Task: estimate the r2SCAN+U result for AgCu3O4 (P42/m).
Answer: E_f -0.62 eV atom⁻¹

Task: estimate the r2SCAN+rVV10 result for tetragonal Li₃BiTe (I4/mmm).
Answer: E_f -0.80 eV atom⁻¹

Q: What does HSE06+D3 give for Na2Li2BaBi2 (R-3m)?
A: The E_f is -0.77 eV atom⁻¹.

Task: estimate the r2SCAN+rVV10 result for CdIn5O8 (F-43m).
Answer: E_f -1.74 eV atom⁻¹

Q: What does DFT-r2SCAN give for monoclinic Sn₂₇O₅₂ (P2/m)?
A: The E_f is -1.82 eV atom⁻¹.

Q: What does DFT-HSE06 give for monoclinic Ga₂Si₂O₇ (C2/c)?
A: The E_f is -2.45 eV atom⁻¹.

Q: What does DFT-r2SCAN give for tetragonal ZrSiO₄ (I4₁/amd)?
A: The E_f is -3.42 eV atom⁻¹.
Experimentally, it has a formation enthalpy of -1990 kJ/mol (tetragonal).

Q: What does DFT-r2SCAN give for ZrSe (P63/mmc)?
A: The E_f is -1.30 eV atom⁻¹.